[PBE] Na3Sb (Cmcm), neutral Sb interstitial, under -1.2% of biaxial strain in the (11-20) plane, 32-atom cell (remark: doubtful): total magnetization of the cell = 0.250 μB, largest local magnetic moment (spin contribution) = 0.127 μB
[PBE] NaYbS2 (R-3m), (11-20) surface, 7.8 Å film: E_surf = 0.8 J m-2
[HSE06@PBE] Ga6P3Sb2As (C2), (100) surface, 18.4 Å film: conduction band minimum below the vacuum level = 3.9 eV
[WC] perovskite-type rubidium niobate (#38), neutral Nb monovacancy, 30-atom host supercell: theoretical widest gap in the density of states around E_F = 1.463 eV, theoretical E_LUMO − E_HOMO = 1.029 eV